First-principles data

Q: What does DFT (r2SCAN) give for Co1 Cu3 Ti4 (I4mm) ((001) in-plane biaxial strain of +1.6%, no out-of-plane cell relaxation)?
A: The mean distance to the nearest neighbour is 2.550 Å, the shortest distance from Co to its first shell of neighbours is 2.521 Å and the longest distance from Co to its first shell of neighbours is 3.103 Å.

Q: What does DFT (r2SCAN) give for Cd1 F6 Hf1 (P4/mmm) ((001) in-plane biaxial strain of -2.25%, no out-of-plane cell relaxation)?
A: The mean distance to the nearest neighbour is 1.995 Å, the shortest distance from F to its first shell of neighbours is 1.908 Å and the longest distance from F to its first shell of neighbours is 2.048 Å.

Task: estimate the DFT-PBEsol result for Mn1 Sb2 Ti1 (P-3m1) (120° spin spiral).
Answer: mean distance to the nearest neighbour 2.689 Å

Task: estimate the hybrid DFT (HSE06) result for Bi4 Pt4 Ti3 (I-42m) ((100) in-plane biaxial strain of +2%, no out-of-plane cell relaxation).
Answer: mean distance to the nearest neighbour 2.695 Å, shortest distance from Pt to its first shell of neighbours 2.631 Å and longest distance from Pt to its first shell of neighbours 2.816 Å

Q: What does DFT (r2SCAN) give for As1 Ga4 P1 Sb2 (Cm) (strained +2.25% in shear between [001] and [010])?
A: The mean distance to the nearest neighbour is 2.459 Å, the shortest distance from P to its first shell of neighbours is 2.360 Å and the longest distance from P to its first shell of neighbours is 2.487 Å.

Task: estimate the hybrid DFT (HSE06) result for Br5 Cs2 In1 (P4/mmm) (same cell size and shape as Cs2InCl5).
Answer: mean distance to the nearest neighbour 2.910 Å and mean distance from the Br site to its first shell of neighbours 2.636 Å

Task: estimate the DFT (r2SCAN) result for Ge1 Pd1 Pt1 Si1 (Pm) (uniaxial strain ∥ [001]: +2%, transverse dimensions constant).
Answer: mean distance to the nearest neighbour 2.468 Å, shortest distance from Pt to its first shell of neighbours 2.405 Å and longest distance from Pt to its first shell of neighbours 3.077 Å

Task: estimate the DFT (r2SCAN) result for LaTlInYSe4 (P2/m) (on the lattice of LaTlInBiSe4).
Answer: mean distance to the nearest neighbour 3.031 Å and mean distance from the Y site to its 6 nearest neighbours 2.914 Å